First-principles data

crystal & symmetry & system & functional & remark & result \\
\hline
an As vacancy near the interface of pseudomorphic In0.5Al0.5As on In0.5Ga0.5As(001) & - & 6.6 Å into the In0.5Ga0.5As from interface 1, at a site bonded to 2 Ga + 2 In, Fermi level at the VBM of In0.5Ga0.5As, against grey As & HSE06 & one site in one model; not checked against measurements & defect formation energy in charge state +3 2.65 eV; defect formation energy in charge state +2 2.65 eV; defect formation energy in charge state +1 2.08 eV; defect formation energy in charge state 0 2.85 eV; defect formation energy in charge state -2 4.70 eV \\
bare zinc-blende ZnS(110) & - & recoil ejection of S from the surface, kick along the outward normal to the S atom, which has 4 S-Zn bonds to the surface and lies 2.05 Å below the highest atom, 1.22 nm² cell at 0 K, one trajectory after a recoil of 10.14 eV & r2SCAN molecular dynamics & - & atomic-sphere magnetic moment of the S at t = 72.05 fs 0.82 Bohr magnetons; atomic-sphere magnetic moment of the S at t = 85.91 fs 0.92 Bohr magnetons; atomic-sphere magnetic moment of the S at t = 103.64 fs 0.99 Bohr magnetons; atomic-sphere magnetic moment of the S at t = 122.66 fs 1.02 Bohr magnetons; atomic-sphere magnetic moment of the S at t = 139.52 fs 1.05 Bohr magnetons; atomic-sphere magnetic moment of the S at t = 160.83 fs 1.09 Bohr magnetons \\
a Si vacancy with 3 N in place of 3 C beside it near the interface of SiO2 on the polar faces of 4H-SiC & - & 3.2 Å into the 4H-SiC from interface 1, the Si face, (0001), of 4H-SiC against SiO2 & r²SCAN & one site in one model; the same calculation in HSE06 missed its lab check & trap energy E_T − E_V for the 0/-1 transition, with E_V of 4H-SiC 1.05 eV \\
RhAl (rhodium aluminide) & Pm-3m & indium replacing rhodium (In_Rh), chemical-potential range limited by precipitation of the pure elements or by vacancies forming spontaneously, without other compounds as competing phases & PBEsol on r2SCAN geometries & not checked against measurements; may not be converged with the cell's size & dissolution energy of In from bulk In (Rh-rich) 4.31 eV; dissolution energy of In from bulk In (Al-rich) 2.37 eV \\
dimerized Si0.5Ge0.5(100)-(2×1) with all dimer atoms singly capped by hydrogen & - & etch step H(g) → H (on the site's neighbour Si), with none of the surface's bonds parted (the first reaction of H• near the Si-Si back bond of (*Si)2SiH2; once the site has reacted with 1 H2), near the site: one Si that starts bonded to Si at 2.35, Si at 2.36, Si at 2.39 and Ge at 2.41 Å, 1.22 nm² cell & r2SCAN+rVV10 & this method missed its lab check on barriers; another bond may react more easily; no saddle was found; one random arrangement of the alloy; semilocal DFT tends to lower or remove radicals' barriers & forward barrier from the starting geometry of the path 0.00 eV \\
Ti(CH3CH(CH2)O) adsorbed on Si/Ti-terminated Ti5Si3(0001) & - & - & rev-vdW-DF2 & - & shortest Ti-Ti bond length at the adsorbate/surface interface 2.53 Å; shortest Ti–Si bond length between adsorbate and surface 2.59 Å; shortest C–Ti bond length between adsorbate and surface 2.38 Å; shortest H–Ti bond length between adsorbate and surface 2.06 Å; shortest O–Ti bond length between adsorbate and surface 2.03 Å; max. C-C bond length (adsorbate) 1.57 Å \\
AlN (aluminum nitride) & - & calcium-magnesium pair (Ca_Al–Mg_Al), charge 0, spin 1, about Cs symmetry, nucleus: N with 2 Al at 1.87 Å, 1 Mg at 2.06 Å and 1 Ca at 2.25 Å, 3.77 Å from the atom with the most spin & HSE06 & the ground state is unsure & spin-up minus spin-down p occupation in the atom's PAW sphere 0.485 electrons \\
oxygen interstitial close to the amorphous HfO2/amorphous InGaZn4O7 interface & - & distance to interface 1 = 0.5 Å, in a-InGaZn4O7, CN(O) = 2 at q = +2, CN(Hf) = 2 and CN(Zn) = 1 at q = -2 & TASK & one site in one model; a metastable level in HSE06; the glass itself may hold the carrier; its depth differs with its charge; the same calculation in HSE06 missed its lab check & (+2/+1) charge transition level above the a-InGaZn4O7 VBM 0.50 eV \\
reaction SiH3Cl* → SiH2Cl* + H* on Si-terminated MnP-type RhSi(011) (axes b < a < c) precovered with 4.4 CH2CHCH2 per nm² & - & periodic surface cell of 1.58 square nanometres & optB88-vdW//rev-vdW-DF2 & the same calculation in rev-vdW-DF2 missed its lab check on clean surfaces' barriers; an adsorbed state may be short-lived; the layer rearranges into a higher form than its reference, and a lower one may exist; DFT didn't follow the whole path & forward activation barrier from the adsorbed reactant 0.89 eV \\
amorphous In-Ga-Zn-O (In:Ga:Zn = 5:1:6) & - & O atom (bonded to 2 In and 2 Zn; 3.93 Å from the defect) at an O vacancy with one H 2.6 Å away (charge -1; as H on metal; the missing O was bonded to 2 In and 2 Zn; the metals nearest to the vacant site are In at 1.6 Å, In at 1.9 Å, Zn at 2.6 Å, Zn at 2.7 Å and Zn at 2.9 Å) & HSE06 on r2SCAN geometries & such values missed their lab check; a learned potential made the glass; it may ionize in a larger cell; metals trap two of the electrons, and in HSE06 such forms are almost never as stable as charge +1 & C_Q (e²qQ/h) of ¹⁷O -3.07 MHz \\
amorphous In-Ga-Zn oxide (In:Ga:Zn = 2:3:1) & - & O atom (of a hydroxyl; neighbours Ga at 1.87 Å (which has 4 O), Ga at 2.26 Å (5 O), In at 2.32 Å (6 O); H at 0.993 Å; 0.99 Å from the defect) at interstitial H (charge +1; as a hydroxyl; nearest metals Zn at 2.3 Å, Zn at 2.4 Å, Ga at 2.4 Å, Ga at 2.5 Å and In at 3.0 Å), 1 eV broadening, energy scale calibrated to ZnO's measured peak & r2SCAN with half a core hole & not checked against measurements; a learned potential made the glass & O K-edge σ_abs at peak 1 of 2 0.81 Mb; O K-edge XANES peak height (absolute cross section, 2nd of 2 peaks) 1.38 Mb \\
isolated F atom adsorbed on the basal plane of single-layer 1T-HfS2 & - & - & PBEsol & the same calculation in r2SCAN+rVV10 missed its lab check on barriers & E_a for hopping along the fast-diffusion direction 0.805 eV \\
interstitial O in a non-crystalline In-Ga-Zn mixed oxide (In:Ga:Zn = 1:4:1 by moles of metal) & - & site hosting a peroxo group at defect charge 0, one O having Ga and In neighbors at 1.94 and 2.22 Å respectively, its partner two Ga at 1.93 and 2.27 Å & HSE06 (relaxed in HSE06) & a learned potential made the glass; not checked against measurements, and a related check on crystals missed; the RPA puts such levels lower in energy; one site in one model & charge-state transition level (0/2-) under the CBM 1.69 eV \\
surface dissociation of AlH2(acac)* into AlH2* and acac* on Al-terminated Ni2Al3(10-11) & - & acac: acetylacetonate & RPBE//rev-vdW-DF2 & a bond is so stretched that an adsorbate may be little more than its pieces; the saddle has no imaginary mode on a rigid slab; the barrier may be far too high, as the path may not begin at the reactant's lowest pose & forward activation barrier from the adsorbed reactant 0.95 eV \\
second transition state in the aqueous cleavage of the Si-H bond of Si(OH)3-H by HF with H3O⁺ & - & 3 further explicit waters, etchant at 1 mol/L, its parts already together, associative path; at this point: Si-H breaks and H transfer & ωB97M-V/SMD//B3LYP-D4 & - & WBI(Si–H_leaving) 0.35; q_IAO(central Si) 1.86 e; IAO partial charge of the leaving hydrogen atom -0.24 e \\
cubic diamond (carbon) & - & interstitial argon (Ar_i), N_defect = 1E+20 cm-3, zero defect charge & r2SCAN + T-matrix and Boltzmann transport & this method missed its lab check & κ_L at 200 K 1160 W/m·K; κ_L at 400 K 464 W/m·K; κ_L at 600 K 382 W/m·K \\